Computed values

harmonic transition-state theory on optB88-vdW//rev-vdW-DF2 gives the reaction Ru(hfac)2(CO)2* → Ru(hfac)(CO)2* + hfac* on Ru(0001) precovered with 0.6 hfac per nm² (1.59 nm² cell, hfac: hexafluoroacetylacetonate) (remark: the same calculation in rev-vdW-DF2 missed its lab check on clean surfaces' barriers; any barrier to entering the layer is left out; DFT didn't follow the whole path; may be too fast, as any rise to the separated fragments isn't counted) a log10 of the reactive sticking coefficient at 300 °C, neglecting site blocking by the layer of 0.0.